Li6BeMoO6F2 in Fm-3m, no. 225
functional: DFT-HSE06
calculated VBM–CBM gap: 3.72 eV

CdSO3 in Pnma, no. 62
functional: DFT-HSE06
calculated VBM–CBM gap: 4.69 eV

Rb2HgNiF6 in Fm-3m, no. 225
functional: r2SCAN+U
calculated VBM–CBM gap: 2.34 eV

Na2ICl3 in C2/m, no. 12
functional: DFT-HSE06
calculated VBM–CBM gap: 2.59 eV

CsPbLaF6 in P3, no. 143
functional: r2SCAN+rVV10
calculated VBM–CBM gap: 5.75 eV

Fe5N in I4/m, no. 87
functional: DFT-r2SCAN
calculated VBM–CBM gap: 0.00 eV

HfReNi2B2 in P6222, no. 180
functional: DFT-r2SCAN
calculated VBM–CBM gap: 0.00 eV

CsLaCdTe3 in Cmcm, no. 63
functional: DFT-r2SCAN
calculated VBM–CBM gap: 2.15 eV

NaTl2GaF6 in Fm-3m, no. 225
functional: DFT-HSE06
calculated VBM–CBM gap: 5.53 eV

LiYTe2 in R-3m
functional: DD-r2SCANH with spin-orbit coupling
calculated VBM–CBM gap: 1.63 eV

BaSr3O4 in Pm-3m
functional: DFT-r2SCAN
calculated VBM–CBM gap: 2.93 eV

AlV2BO8 in I-4
functional: DFT-r2SCAN
calculated VBM–CBM gap: 3.59 eV

Be4SiN4 in Pmma, no. 51
functional: DFT-PBE
calculated VBM–CBM gap: 2.97 eV

CaCuSi in P-6m2, no. 187
functional: DFT-r2SCAN
calculated VBM–CBM gap: 0.00 eV

BeTiN2 in Pnma
functional: r2SCANh
calculated VBM–CBM gap: 1.66 eV

SrAs2O6 in P-31m, no. 162
functional: DFT-HSE06
calculated VBM–CBM gap: 5.73 eV